| compound | space group | system | method | result |
|---|---|---|---|---|
| Bi₂ICl | C2/m | gap: HSE06, wavelength: 589, thickness: 500 | an independent-particle absorption spectrum (r2SCAN+rVV10, shifted to HSE06's gap) | calculated offset of the absorption edge above Eg 0.25 eV; polarization anisotropy of the absorption onset 0.44 eV; abs. coeff. (589 nm) 9.59 per μm; photovoltaic efficiency limit for an absorber thickness of 500 nm 26.3 %; refractive index n (λ = 589 nm) 3.41; birefringence (λ = 589 nm) 0.438 |
| LaAgCdAs₂ | P3m1 | gap: HSE06, wavelength: 2000, thickness: 500 | an independent-particle absorption spectrum (r2SCAN+rVV10, shifted to HSE06's gap) | calculated offset of the absorption edge above Eg 0.14 eV; polarization anisotropy of the absorption onset 0.37 eV; abs. coeff. (2000 nm) 0.00 per μm; photovoltaic efficiency limit for an absorber thickness of 500 nm 28.3 %; refractive index n (λ = 2000 nm) 3.85; birefringence (λ = 2000 nm) 0.080 |
| cubic K₂TeCl₆ | Fm-3m | gap: HSE06, wavelength: 589, thickness: 500 | an independent-particle absorption spectrum (r2SCAN+rVV10, shifted to HSE06's gap) | calculated offset of the absorption edge above Eg 0.31 eV; polarization anisotropy of the absorption onset 0.00 eV; abs. coeff. (589 nm) 0.00 per μm; photovoltaic efficiency limit for an absorber thickness of 500 nm 1.4 %; Abbe's number 11.1 |
| AgTcO₂F₄ | P-42₁m | gap: HSE06, wavelength: 589, thickness: 500 | an independent-particle absorption spectrum (r2SCAN, shifted to HSE06's gap) | calculated offset of the absorption edge above Eg 0.42 eV; refractive index n (λ = 589 nm) 2.13; birefringence (λ = 589 nm) 0.034 |
| Na5As2H | P4mm | gap: own, wavelength: 589, thickness: 500 | GGA-PBEsol | calculated offset of the absorption edge above Eg 0.07 eV; calculated Kane energy EP of the lowest direct interband transition 3.48 eV; refractive index n (λ = 589 nm) 3.50; birefringence (λ = 589 nm) 0.026 |
| Mg₃ZnO₄ | I4/mmm | gap: HSE06, wavelength: 589, thickness: 500 | an independent-particle absorption spectrum (r2SCAN, shifted to HSE06's gap) | calculated offset of the absorption edge above Eg 1.07 eV; polarization anisotropy of the absorption onset 0.00 eV; abs. coeff. (589 nm) 0.00 per μm; photovoltaic efficiency limit for an absorber thickness of 500 nm 0.0 %; refractive index n (λ = 589 nm) 1.81; birefringence (λ = 589 nm) 0.015 |
| SrP | Immm | gap: own, wavelength: 589, thickness: 500 | r²SCAN | calculated offset of the absorption edge above Eg 0.68 eV; calculated Kane energy EP of the lowest direct interband transition 0.00 eV; polarization anisotropy of the absorption onset 0.91 eV; abs. coeff. (589 nm) 9.13 per μm; photovoltaic efficiency limit for an absorber thickness of 500 nm 7.9 %; refractive index n (λ = 589 nm) 2.95 |
| Ba3YSb2O9 | Immm | gap: G0W0, wavelength: 285, thickness: 500 | an independent-particle absorption spectrum (r2SCAN, shifted to G0W0's gap) | calculated offset of the absorption edge above Eg 0.24 eV; refractive index n (λ = 285 nm) 2.37; birefringence (λ = 285 nm) 0.940 |